{"compound": "(011)-oriented Pd2CoLa6 surface", "space_group": "P2_1/c", "method": "PET-MAD, on structures that it relaxed and DFT didn't", "remark": "on (011), next to La", "energy barrier for H2(ads) dissociation from a machine learning force field (MLFF), with structures optimised by the same model [eV]": 0.01, "transition-state energy for H2 dissociation (MLIP energies and geometries) [eV]": -0.23}